DFT results

compound, functional, remark, distance to the nearest Zn atom (at its lowest site) [Å], height above the clean surface's outermost atom (at its lowest site) [Å], Bader charge (at its lowest site) [e], magnitude of its Hirshfeld spin moment (at its lowest site) [μB]
a single Cu adatom on one layer of pseudomorphic Zn on Cu(100), r2SCAN+rVV10, the added element's arrangement is assumed, 2.41, 1.61, -0.13, 0.00